Calculated properties

According to DD-r²SCANH, BeCd6Te7 (space group R3) has a calculated lowest direct band-gap energy E_dir of 1.961 eV.
At the HSE06 level, HgMg4O5 (space group C2/m) shows a calculated lowest direct band-gap energy E_dir of 3.492 eV.